DFT results

Crystal; Space group; Case; measured; Method; Remark; Formation energy [eV]
titanite (calcium titanium silicate); #15; neutral point defect Ti_{Si}, 32-site supercell, all Δμ = 0 relative to the elemental phases; -; PBE; doubtful: it includes the strain energy of another functional's geometry; -0.1
hexagonal Ta5Si3; P63/mcm; neutral N interstitial, 32-atom cell, Ta-rich; -; PBEsol; doubtful: it includes the strain energy of another functional's geometry; -3.8
Au; Fm-3m; neutral C interstitial, 27-atom cell, from the pure elements; -; PBE; doubtful: it includes the strain energy of another functional's geometry; 5.0
ordered TiGe₀.₇₅Si₁.₂₅; #5; neutral point defect V_{Ti} (site 2 of 3), 36-site supercell, all Δμ = 0 relative to the elemental phases; -; PBEsol; -; 3.7
2H-molybdenum ditelluride; -; neutral point defect V_{Mo}, Mo-rich limit, 24-atom supercell; -; PBE; doubtful: it includes the strain energy of another functional's geometry; 2.9
Al1 Bi2 Fe1 O6; #146; neutral aluminum-on-bismuth antisite defect (site 2 of 2), 40-atom cell, from the pure elements; -; LDA; "not the ground state; doubtful: it includes the strain energy of another functional's geometry"; -2.5
rocksalt lutetium monosulfide; #225; neutral point defect Bᵢ, Lu-rich limit, 32-atom supercell; -; PBE; doubtful; 3.4
tetragonal silicon disulfide; #122; neutral point defect V_{S}, S-rich limit, 24-atom supercell; -; PBE+D3(BJ); doubtful: it includes the strain energy of another functional's geometry; 2.6
Ga2Al2GeO8; C2/m; neutral Cu interstitial, 26-atom cell, from the pure elements; -; PBE; -; 3.2
ordered W₀.₂₅Mo₀.₇₅Te₂; #44; neutral point defect V_{Te} (site 4 of 4), 24-site supercell, all Δμ = 0 relative to the elemental phases; -; LDA; doubtful: it includes the strain energy of another functional's geometry; 3.3
tungsten monoboride (WB); #15; neutral point defect Oᵢ, W-rich limit, 32-atom supercell; -; r2SCAN; -; 2.4
ordered AlP₀.₈As₀.₂; #160; neutral point defect V_{P} (site 1 of 4), 30-site supercell, all Δμ = 0 relative to the elemental phases; -; PET-OMat-S+D3(BJ) (machine-learned potential); -; 4.0
ordered In₀.₈Ga₀.₂P₀.₆As₀.₄; #8; neutral point defect Ga_{P} (site 2 of 3), 30-site supercell, all Δμ = 0 relative to the elemental phases; -; MACE-MPA-0+D3(BJ) (machine-learned potential); -; 1.3
zincblende boron arsenide; -; neutral point defect Liᵢ, B-rich limit, 54-atom supercell; -; SevenNet-0+D3(BJ) (machine-learned potential); -; -0.1
ordered WS₁.₅Se₀.₅; #164; neutral point defect Se_{S} (site 2 of 3), 36-site supercell, all Δμ = 0 relative to the elemental phases; -; r2SCAN; doubtful: it includes the strain energy of another functional's geometry; 0.5
magnesium arsenide (Mg₃As₂); #137; neutral point defect V_{Mg} (site 3 of 3), Mg-rich limit, 40-atom supercell; -; PBE+D3; doubtful: it includes the strain energy of another functional's geometry; 3.3
W₂MoSi₆; #21; neutral point defect V_{Si} (next to 1 Mo, 5 Si and 4 W), 36-site supercell, all Δμ = 0 relative to the elemental phases; -; SevenNet-l3i5+D3(BJ) (machine-learned potential); -; 1.2
ordered RuGe₀.₂₅Si₀.₇₅; #146; neutral point defect V_{Ru} (next to 1 Ge, 6 Ru and 6 Si), 32-site supercell, all Δμ = 0 relative to the elemental phases; -; PBE; doubtful: it includes the strain energy of another functional's geometry; 1.2
Hf₄TaC₅; #87; neutral point defect Ta_{Hf}, 30-site supercell, all Δμ = 0 relative to the elemental phases; -; MACE-MPA-0 (machine-learned potential); -; 0.6
KBiS2; R-3m; neutral Bi-on-S antisite, 28-atom cell, from the pure elements; -; PBEsol; -; 2.9
TaNbC2; P4/mmm; neutral Ta-on-Nb antisite, 32-atom cell, from the pure elements; -; PET-MAD-S 1.6 (machine-learned potential); -; -0.1
ordered ZrS₁.₅Se₀.₅; #156; neutral point defect Se_{S} (site 3 of 3), 24-site supercell, all Δμ = 0 relative to the elemental phases; -; PET-OMat-S (machine-learned potential); doubtful: it includes the strain energy of another functional's geometry; 0.4
ordered Sc₀.₇₅In₀.₂₅N; #65; neutral point defect V_{In}, 32-site supercell, all Δμ = 0 relative to the elemental phases; -; MACE-MPA-0 (machine-learned potential); -; 2.8
CsCl-type LiPb; -; neutral point defect V_{Pb}, Pb-rich limit, 32-atom supercell; -; MS2; doubtful; 0.8
boron nitride (BN); #187; neutral point defect V_{N} (site 1 of 2), B-rich chemical potentials, 36 atoms per supercell, biaxial ε_∥ = -3% in (0001); -; rev-vdW-DF2; -; 4.3
silicon dioxide (SiO₂); #182; neutral point defect Liᵢ, Si-rich limit, 36-atom supercell; -; r2SCAN; -; 1.8
hcp titanium; -; neutral point defect V_{Ti}, +2.4% biaxial (0001) strain, 36-atom supercell, elemental reference states; Ti (P63/mmc): vacancy formation energy = 1.27 eV; spline MEAM (force field); -; 2.3
TaW₅Mo₂; #6; neutral point defect V_{W} (next to 2 Mo, 2 Ta and 4 W), 32-site supercell, all Δμ = 0 relative to the elemental phases; -; r2SCAN; -; 4.1
indium(III) oxide (In₂O₃); #61; neutral point defect Oᵢ, O-rich limit, 40-atom supercell; -; PBEsol; -; 1.7
GeSc₂SeTe₃; -; neutral point defect V_{Te} (site 2 of 3) in a sheet, 28-site supercell, all Δμ = 0 relative to the elemental phases; -; MACE-MPA-0 (machine-learned potential); -; 3.2
ordered AlTa₀.₅Nb₀.₅N₂O; #1; neutral point defect V_{N} (site 1 of 4), 30-site supercell, all Δμ = 0 relative to the elemental phases; -; PBEsol; -; 4.3
pyrolusite (manganese dioxide); -; neutral point defect V_{O}, O-rich limit, 24-atom supercell; -; LDA; doubtful: it includes the strain energy of another functional's geometry; 3.5